Simulation summary

[TASK] C on O's site with added H near the interface of amorphous SiO2 on amorphous InGaZnO4, 1.2 Å into the amorphous SiO2 from interface 1 (remark: one site in one model; the passivant doesn't stay bonded at the defect; includes a wider rearrangement of the stack; an unsure charge correction; the same calculation in HSE06 missed its lab check): defect level (+5/0) above E_V of a-InGaZnO4 = 1.43 eV
[HISS] interstitial oxygen near the interface between amorphous HfO2 and the underlying amorphous InGaZnO4, 0.0 Å from interface 1 on the amorphous HfO2 side, 2 O neighbours at q = +2, 1 Ga, 1 Hf and 1 Zn neighbours at q = -2 (remark: one site in one model; one charge is only metastable; includes a wider rearrangement of the stack; the defect moves or rebonds away from this site; the same calculation in HSE06 missed its lab check): defect level (0/-1) above E_V of a-InGaZnO4 = 3.83 eV
[DFT-r2SCAN] O-deficient site (V_O) with added N close to the a-Al2O3/a-InGaZnO4 interface, depth in a-InGaZnO4 = 2.5 Å, relative to interface 2 (remark: one site in one model; the glass itself may hold the carrier; the defect moves or rebonds away from this site; an unsure charge correction; the same calculation in HSE06 missed its lab check): defect level (+5/+4) above E_V of a-InGaZnO4 = 0.49 eV